DFT results

VRuO4 in Cmmm; DFT-LDA; total density of states (TDOS) at E$_{F}$ 0.643 states/eV per atom
zinc-blende SnGe; r2SCAN meta-GGA; total density of states (TDOS) at E$_{F}$ 0.005 states/eV per atom; Voigt–Reuss–Hill shear modulus 36.21 GPa; VRH Young's modulus 88.99 GPa; second-order elastic constant C$_{11}$ 89.07 GPa; second-order elastic constant C$_{12}$ 37.49 GPa; second-order elastic constant C$_{44}$ 45.46 GPa
manganese telluride in Fm$\bar{3}$m, cubic; RPBE (remark: not the ground state); total density of states (TDOS) at E$_{F}$ 0.495 states/eV per atom; avg. Fermi velocity v$_{F}$ 5.168 10⁵ m/s; DOS spin polarization near E$_{F}$ 7.52 %; largest on-site spin moment 4.409 μ_B [measured: MnTe (NiAs type, P63/mmc): ordered moment 5 μB (for Mn)]
Cu$_{3}$CoNi$_{2}$P$_{3}$ in Amm2, orthorhombic, under biaxial strain of -0.5% in the (010) plane; MS2; total density of states (TDOS) at E$_{F}$ 0.511 states/eV per atom
RbYMo$_{2}$O$_{6}$ in P4/mmm, tetragonal, same cell size and shape as RbYV$_{2}$O$_{6}$; DFT (PBE); total density of states (TDOS) at E$_{F}$ 0.321 states/eV per atom
MgCoTe$_{2}$ in P$\bar{4}$m2, tetragonal; r2SCAN meta-GGA (remark: not the ground state); total density of states (TDOS) at E$_{F}$ 0.349 states/eV per atom; avg. Fermi velocity v$_{F}$ 2.216 10⁵ m/s
vanadium dioxide in Fm$\bar{3}$m, cubic; DFT (PBEsol); total density of states (TDOS) at E$_{F}$ 0.626 states/eV per atom; avg. Fermi velocity v$_{F}$ 1.375 10⁵ m/s; DOS spin polarization near E$_{F}$ 100 %; largest on-site spin moment 1.289 μ_B
HfZrN in Cmmm, orthorhombic, under biaxial strain of -1.6% in the (100) plane; DFT (PBEsol); total density of states (TDOS) at E$_{F}$ 0.467 states/eV per atom; strain energy per atom 11.44 meV per atom; average in-plane stress (tensile positive) -7.494 GPa
TaNbP2 in P3m1; DFT (PBEsol); total density of states (TDOS) at E$_{F}$ 0.434 states/eV per atom; avg. Fermi velocity v$_{F}$ 2.062 10⁵ m/s
Fe3NiN in Pm-3m, -0.75% uniaxial strain along [110]; DFT (PBEsol) (remark: doubtful); total density of states (TDOS) at E$_{F}$ 1.097 states/eV per atom
HfNbNi2 in P4/mmm, at 6 GPa; DFT (PBEsol); total density of states (TDOS) at E$_{F}$ 1.018 states/eV per atom
PtNiSi$_{2}$ in Pmc2$_{1}$, orthorhombic; DFT (PBEsol); total density of states (TDOS) at E$_{F}$ 0.240 states/eV per atom
Mn$_{2}$SbBr in P3m1, trigonal; rVV10; total density of states (TDOS) at E$_{F}$ 0.577 states/eV per atom; avg. Fermi velocity v$_{F}$ 1.390 10⁵ m/s
Hf$_{4}$In$_{2}$BO in P$\bar{3}$m1, trigonal; DFT (PBE); total density of states (TDOS) at E$_{F}$ 0.495 states/eV per atom
Ta$_{2}$MoHg in Fm$\bar{3}$m, cubic; DFT-LDA (remark: doubtful); total density of states (TDOS) at E$_{F}$ 0.284 states/eV per atom; avg. Fermi velocity v$_{F}$ 2.456 10⁵ m/s
molybdenum mononitride in P6$_{3}$/mmc, hexagonal; r2SCAN meta-GGA; total density of states (TDOS) at E$_{F}$ 0.338 states/eV per atom